Computed values

With MS-B86bl, we obtain for NiFe (Pm-3m) (remark: doubtful: it includes the strain energy of another functional's geometry) a structural energy difference relative to the P42/mmc form of 126.7 meV atom⁻¹.